According to r²SCAN, Ca3BN3 in P4/mmm has a thermal pressure at 300 K (a) of 3.3 MPa/K, a thermal pressure at 300 K (b) of 3.3 MPa/K and a thermal pressure at 300 K (c) of 2.7 MPa/K.
According to r²SCAN, UFe4Al8 in I4/mmm has a thermal pressure at 300 K (a) of 3.7 MPa/K, a thermal pressure at 300 K (b) of 3.7 MPa/K and a thermal pressure at 300 K (c) of 3.9 MPa/K.
According to r²SCAN, FeCo3 in P4/mmm has a thermal pressure at 300 K (a) of 5.0 MPa/K, a thermal pressure at 300 K (b) of 5.0 MPa/K and a thermal pressure at 300 K (c) of 4.7 MPa/K.
At the r²SCAN level, BaGd2O4 in Pnma shows a thermal pressure at 300 K (a) of 3.4 MPa/K, a thermal pressure at 300 K (b) of 3.7 MPa/K and a thermal pressure at 300 K (c) of 3.3 MPa/K.
At the r²SCAN level, Y2FeC4 in Ibam shows a thermal pressure at 300 K (a) of 2.4 MPa/K, a thermal pressure at 300 K (b) of 3.0 MPa/K and a thermal pressure at 300 K (c) of 3.4 MPa/K.
According to r²SCAN, W5Si3 in I4/mcm has a thermal pressure at 300 K (a) of 5.1 MPa/K, a thermal pressure at 300 K (b) of 5.1 MPa/K and a thermal pressure at 300 K (c) of 6.5 MPa/K.
According to r²SCAN, AgTi2(PO4)3 in R-3c has a thermal pressure at 300 K (a) of -0.76 MPa/K, a thermal pressure at 300 K (b) of -0.76 MPa/K and a thermal pressure at 300 K (c) of 1.2 MPa/K.
According to r2SCAN+rVV10, ScSb3Te6 in R-3m has a thermal pressure at 300 K (a) of 1.4 MPa/K, a thermal pressure at 300 K (b) of 1.4 MPa/K and a thermal pressure at 300 K (c) of 0.96 MPa/K.